First-principles data

gas-phase reaction LaCl3(PMe3) → LaCl3 + PMe3 by PBE0-D3(BJ) => interatomic distance from lanthanum to the phosphorus atom of the leaving ligand in the reactant 2.980 Å, total Mayer-Wiberg bond order to the leaving ligand 0.57, relaxed force constant of the bond that breaks 67 N/m, Σq_Bader over the atoms of the leaving ligand, reactant state 0.16 e, non-ZPE-corrected dissociation energy to fragments in their unrelaxed geometries 142 kJ/mol